Computed values

Within r²SCAN, ThBe2B2O7 in #62 is found to have a density ρ of 6.35 g/cm³, a formation energy with respect to competing phases of 28 meV per atom and a cohesive energy per atom of 6.91 eV/atom.
Within r²SCAN, jadeite (NaAlSi2O6) in C2/c is found to have a density ρ of 3.34 g/cm³, a formation energy with respect to competing phases of -6 meV per atom and a cohesive energy per atom of 6.11 eV/atom. As measured, it has a density of 3.33 g/cm³ (jadeite, polycrystal, natural jade).
AuMgSc2 in #225 was studied in PBEsol, where its density ρ equals 6.47 g/cm³ and its electronic DOS g(E_F) equals 0.86 per eV per atom.
Within r2SCAN+rVV10, potassium bromate in #160 is found to have a density ρ of 3.42 g/cm³, a formation energy with respect to competing phases of 112 meV per atom and a cohesive energy per atom of 2.91 eV/atom. In experiments on it, the density is 3270 kg/m³, or 3.27 g/cm³ (291 K).
Within r²SCAN, LiBrCl2 in R-3m is found to have a density ρ of 2.70 g/cm³ and a cohesive energy per atom of 2.42 eV/atom.
Within r2SCAN+rVV10, Zn2OsC6N6 in #71 is found to have a density ρ of 2.37 g/cm³, a formation energy with respect to competing phases of 180 meV per atom and a cohesive energy per atom of 5.71 eV/atom.
Within r²SCAN, magnesium cyanamide in #22 is found to have a density ρ of 2.05 g/cm³ and a cohesive energy per atom of 5.37 eV/atom.
HfIrZn in Cmcm was studied in r²SCAN, where its density ρ equals 14.43 g/cm³, its cohesive energy per atom equals 5.81 eV/atom and its electronic DOS g(E_F) equals 0.332 per eV per atom.
Within r2SCAN+rVV10, PtBe12 in I4/mmm is found to have a density ρ of 4.62 g/cm³, a formation energy with respect to competing phases of 131 meV per atom, a cohesive energy per atom of 4.15 eV/atom and an electronic DOS g(E_F) of 0.13 per eV per atom. As measured, it has a density of 4.521 g/cm³ (X-ray density).
K4Si3B3O12Cl in #218 was studied in r2SCAN+rVV10, where its density ρ equals 2.60 g/cm³, its formation energy with respect to competing phases equals 85 meV per atom and its cohesive energy per atom equals 5.81 eV/atom.
BePbGeO4 in #8 was studied in r²SCAN, where its density ρ equals 6.16 g/cm³.
Within PBEsol, Sc2RuPd in Fm-3m is found to have a density ρ of 7.49 g/cm³ and an electronic DOS g(E_F) of 0.36 per eV per atom.
half-Heusler PtLuSb in #216 was studied in r²SCAN, where its density ρ equals 11.93 g/cm³, its formation energy with respect to competing phases equals -215 meV per atom and its cohesive energy per atom equals 5.50 eV/atom.
GaRb2Cl7 in #11 was studied in r²SCAN, where its density ρ equals 2.58 g/cm³, its formation energy with respect to competing phases equals 18 meV per atom and its cohesive energy per atom equals 2.86 eV/atom.
Within r2SCAN+rVV10, lutetium trihydride in #194 is found to have a density ρ of 8.70 g/cm³, a formation energy with respect to competing phases of 10 meV per atom, a cohesive energy per atom of 3.60 eV/atom and an electronic DOS g(E_F) of 0.04 per eV per atom. Experiment gives LuH3 (hexagonal, P-3c1) a density of 8.36 g/cm³.
Within r²SCAN, thallous nitrate in #160 is found to have a density ρ of 5.32 g/cm³, a formation energy with respect to competing phases of 11 meV per atom and a cohesive energy per atom of 3.66 eV/atom. In the lab, TlNO3 (orthorhombic, Pnma) shows a density of 5.55 g/cm³.
Hf3TaC4 in R-3m was studied in r²SCAN, where its density ρ equals 13.11 g/cm³, its cohesive energy per atom equals 8.20 eV/atom and its electronic DOS g(E_F) equals 0.20 per eV per atom.
Within r2SCAN+rVV10, antimonyl chloride in #62 is found to have a density ρ of 4.19 g/cm³, a formation energy with respect to competing phases of 37 meV per atom and a cohesive energy per atom of 3.62 eV/atom. Measurements on SbOCl (P21/c) find a density of 4.31 g/cm³ (directly measured density).
Lu2Ni5C3 in P4/mbm was studied in r²SCAN, where its density ρ equals 9.16 g/cm³, its formation energy with respect to competing phases equals 4 meV per atom, its cohesive energy per atom equals 5.82 eV/atom and its electronic DOS g(E_F) equals 0.34 per eV per atom.
Au2ZnBr4 in #46 was studied in r2SCAN+rVV10, where its density ρ equals 6.45 g/cm³, its formation energy with respect to competing phases equals 70 meV per atom and its cohesive energy per atom equals 2.61 eV/atom.
BiCd2As3Cl4 in Pm was studied in r2SCAN+D4, where its density ρ equals 4.88 g/cm³ and its formation energy with respect to competing phases equals 40 meV per atom.
ReO2I2 in #139 was studied in PBE, where its density ρ equals 6.26 g/cm³, its formation energy with respect to competing phases equals 22 meV per atom, its cohesive energy per atom equals 4.23 eV/atom and its electronic DOS g(E_F) equals 0.83 per eV per atom.
Within r²SCAN, scheelite yttrium niobate is found to have a density ρ of 5.50 g/cm³, a formation energy with respect to competing phases of -110 meV per atom and a cohesive energy per atom of 7.11 eV/atom. As measured, it has a density of 5.7 g/cm³ (fergusonite, tetragonal, natural mineral).
Within r²SCAN, WNb3ScSe8 in #194 is found to have a density ρ of 6.73 g/cm³, a formation energy with respect to competing phases of 20 meV per atom and a cohesive energy per atom of 5.08 eV/atom.
Within r²SCAN, praseodymium oxyselenide in #164 is found to have a density ρ of 6.47 g/cm³ and a formation energy with respect to competing phases of -121 meV per atom. In the lab, it shows a density of 6.65 g/cm³ (hexagonal).
CaCuH3 in Pm-3m was studied in PBE, where its density ρ equals 3.74 g/cm³, its formation energy with respect to competing phases equals 44 meV per atom, its cohesive energy per atom equals 2.74 eV/atom and its electronic DOS g(E_F) equals 0.04 per eV per atom.
Within r2SCAN+D4, Zr3Al2Te8Cl2 in #164 is found to have a density ρ of 4.92 g/cm³, a formation energy with respect to competing phases of 15 meV per atom and an electronic DOS g(E_F) of 0.07 per eV per atom.
Pt3CdGa2 in P6/mmm was studied in r²SCAN, where its density ρ equals 12.77 g/cm³, its formation energy with respect to competing phases equals 12 meV per atom, its cohesive energy per atom equals 4.56 eV/atom and its electronic DOS g(E_F) equals 0.25 per eV per atom.
AuRbP in #64 was studied in r²SCAN, where its density ρ equals 6.04 g/cm³, its formation energy with respect to competing phases equals -27 meV per atom and its cohesive energy per atom equals 3.09 eV/atom.
Within r²SCAN, OsRe in #51 is found to have a density ρ of 21.81 g/cm³, a formation energy with respect to competing phases of 13 meV per atom, a cohesive energy per atom of 7.92 eV/atom and an electronic DOS g(E_F) of 0.64 per eV per atom.
Within r²SCAN, SnZnLa2O6 in #148 is found to have a density ρ of 7.10 g/cm³, a formation energy with respect to competing phases of 38 meV per atom and a cohesive energy per atom of 5.72 eV/atom.
antiperovskite AlCe3N in #221 was studied in r²SCAN, where its density ρ equals 6.47 g/cm³, its formation energy with respect to competing phases equals -25 meV per atom, its cohesive energy per atom equals 4.94 eV/atom and its electronic DOS g(E_F) equals 1.15 per eV per atom.